Simulation summary

formula  symmetry  system  functional  remark  result
Lu2S3  R-3c  (0001) surface, 9.0 Å film  AM05  doubtful: it includes the strain energy of another functional's geometry  γ_surf 0.1 J/m2
3C-CSi  -  (1 1 0)-oriented surface, H-capped slab of thickness 4.6 Å  MACE-MPA-0 (machine-learned potential)  -  surface energy γ relative to the bulk crystal and gas-phase H₂ -0.455 J/m2
monoclinic La₂LuO₆Y  Cm, #8  -  MACE-MPA-0 (machine-learned potential)  -  atomic volume 15 Å3/atom
rhombohedral NiO  R3̄m, #166  Sb substituting for Ni, 1 out of 14  DFT (r2SCAN)  doubtful  substitution energy E_sub 3.9 eV
rhombohedral AlGaIn₂O₆  R3, #146  -  MACE-MPA-0+D3(BJ) (machine-learned potential)  -  ΔE_f -2.2 eV per atom
hexagonal ordered In₀.₅Ga₀.₅Te  P6̄m2, #187  neutral vacancy on the In sublattice, periodic cell with 32 atoms  DFT (LDA)  -  theoretical max. energy gap near E_F 0.225 eV; theoretical occupied-unoccupied gap 0.000 eV
trigonal ordered In₀.₅Al₀.₅N  P3m1, #156  -  DFT-PBEsol  -  a 3.311 angstrom; unit-cell edge length c 21.75 angstrom; mass density 5.462 g/cc; average nearest-neighbor distance ⟨d_NN⟩ 1.963 angstrom; average distance from N to its 4 nearest neighbors 2.036 angstrom
orthorhombic SSe₂Zn₃  Cmc2₁, #36  (1 0 0)-oriented surface, thickness t = 11.7 Å  DFT-PBEsol  -  average nearest-neighbor distance ⟨d_NN⟩ 2.345 angstrom; film thickness (nucleus to nucleus) 10.10 angstrom; minimum interatomic distance 2.293 angstrom
monoclinic Al₅N₆Y  C2/m, #12  -  MACE-MPA-0 (machine-learned potential)  -  G_H 138.5 GPa; VRH Young's modulus 343.8 GPa; ν_H 0.241; polycrystalline longitudinal sound velocity 9.557 km s⁻¹; transverse wave speed c_T in a polycrystalline solid 5.582 km s⁻¹; Debye temperature from elastic constants 867.7 K
CSi7  R3m  (11-20) surface, 5.5 Å film  PET-OMat-S (machine-learned potential)  -  γ_surf 1.0 J/m2
Sn3GeSi4C8  R3m  -  DFT-PBEsol  -  directionally averaged hole effective mass (harmonic mean) 0.455 m_e; enthalpy of mixing ΔH_mix from the R3m end members SnSiC₂ and GeSiC₂ 14.98 meV/atom
SnSi3  Cm  -  DFT-PBE  -  near-Fermi-level density of states (DOS, window half-width ≈ 0.4 eV) 0.067 states/eV per atom